Q: What does LDA give for a neutral Se vacancy (site 2 of 4) in ZrSnSe4 (P-3m1) (36-atom cell, from the pure elements) (remark: doubtful: it includes the strain energy of another functional's geometry)?
A: The defect formation enthalpy ΔHf is 2.90 eV.

Q: What does PBEsol give for the point defect Al_N⁰ in AlZr₂N MAX phase (32-atom cell, from the pure elements)?
A: The defect formation enthalpy ΔHf is 7.58 eV.

Q: What does PBE give for a neutral K vacancy in K2PtH6 (Fm-3m) (36-atom cell, from the pure elements)?
A: The defect formation enthalpy ΔHf is 4.54 eV.

Task: estimate the r²SCAN+rVV10 result for the point defect v_P⁰ (site 3 of 3) in ordered Ta₀.₄Nb₀.₆P (P6̄m2, #187) (30-atom cell, from the pure elements) (remark: doubtful: it includes the strain energy of another functional's geometry).
Answer: defect formation enthalpy ΔHf 3.85 eV

Q: What does PBE give for the point defect Mg_Mn⁰ in Mn₃MgLi₂O₈ (R3̄m, #166) (56-atom cell, from the pure elements)?
A: The defect formation enthalpy ΔHf is 1.04 eV.

Task: estimate the PBE+D3(BJ) result for the point defect Hᵢ⁰ in ordered Mg₀.₅Zn₀.₅O (R3̄m, #166) (28-atom cell, from the pure elements).
Answer: defect formation enthalpy ΔHf 2.78 eV

Q: What does r2SCAN give for a neutral Sc-on-Al antisite in MgSc4CdAl2 (R-3m) (32-atom cell, from the pure elements)?
A: The defect formation enthalpy ΔHf is 1.89 eV.

Task: estimate the PBEsol result for a neutral O interstitial in ScGaN2 (P3m1) (36-atom cell, from the pure elements).
Answer: defect formation enthalpy ΔHf -0.52 eV

Q: What does MACE-MPA-0 (machine-learned potential) give for a neutral As vacancy (site 2 of 2) in TiP-type ZrAs (P63/mmc) (32-atom cell, As-rich)?
A: The defect formation enthalpy ΔHf is 3.62 eV.

Task: estimate the r2SCAN result for the point defect v_N⁰ (next to 1 Al and 3 Sc) in Al₂ScN₃ (P6₃mc, #186) (48-atom cell, from the pure elements).
Answer: defect formation enthalpy ΔHf 4.55 eV

Task: estimate the PET-OMat-S (machine-learned potential) result for the point defect v_Cl⁰ in Cu₃TeS₃Cl (R3m, #160) (32-atom cell, from the pure elements).
Answer: defect formation enthalpy ΔHf 1.85 eV

Task: estimate the PBEsol result for a neutral Y interstitial in Y2BiO2 (I4/mmm) (25-atom cell, from the pure elements) (remark: doubtful: it includes the strain energy of another functional's geometry).
Answer: defect formation enthalpy ΔHf 3.29 eV